{"compound": "monoclinic Ga4NbO8 (gallium niobium oxide)", "space_group": "C2/m", "method": "DFT-r2SCAN", "electron density of states mass [m_e]": 8.0, "effective density of conduction states at 300 K [per cm³]": 5.6e+20, "distance to the next conduction band of its spin [eV]": 0.05, "hole mass [m_e]": 0.87, "hole density of states mass [m_e]": 6.4, "effective density of valence states at 300 K [per cm³]": 4e+20}
{"compound": "monoclinic C5H3CdN5O2", "space_group": "P2_1/c", "method": "r2SCAN+rVV10 shifted to the HSE06 gap", "onset of direct absorption at 1 per μm [eV]": 3.56, "calculated onset above band gap [eV]": 0.07, "onset of direct absorption at 10 per μm [eV]": 4.71, "direct absorption at 589 nm [per μm]": 0.00, "efficiency of an ideal solar cell 0.5 μm thick by direct absorption [%]": 1.0}
{"compound": "monoclinic CsH2AsO3S", "space_group": "Cm", "method": "DFT-r2SCAN", "electron density of states mass [m_e]": 0.59, "effective density of conduction states at 300 K [per cm³]": 1.1e+19, "distance to the next conduction band [eV]": 1.95, "hole mass [m_e]": 8.1, "hole density of states mass [m_e]": 9.8, "effective density of valence states at 300 K [per cm³]": 7.7e+20}
{"compound": "monoclinic C16H13Br2NO", "space_group": "P2_1/m", "method": "r2SCAN+rVV10 shifted to the HSE06 gap", "refractive index at long wavelengths": 1.91, "electronic permittivity": 3.63, "refractive index at 589 nm": 2.01, "birefringence at long wavelengths": 0.567, "birefringence at 589 nm": 0.745, "Abbe number": 8.5}
{"compound": "monoclinic Sr2MnWO6 (strontium manganese tungsten oxide)", "space_group": "C2/m", "method": "DFT-HSE06", "calculated least direct gap [eV]": 3.04, "calculated band gap with spin-orbit coupling [eV]": 2.99}
{"compound": "tetragonal Ni-Cu-Be compound Ni3CuBe2", "space_group": "P4/mmm", "method": "DFT-r2SCAN", "volume [Å³ per atom]": 9.4}
{"compound": "monoclinic Tl2Ag2NpSe4 (thallium silver neptunium selenide)", "space_group": "C2/m", "method": "r2SCAN+rVV10", "mean electron effective mass [electron masses]": 3.60}
{"compound": "Na3La2NpSe6", "space_group": "C2/m", "method": "r2SCAN+rVV10", "electron density of states mass [m_e]": 1.4, "effective density of conduction states at 300 K [per cm³]": 4.3e+19, "distance to the next conduction band of its spin [eV]": 0.21, "hole mass [m_e]": 11, "hole density of states mass [m_e]": 9.4, "effective density of valence states at 300 K [per cm³]": 7.2e+20}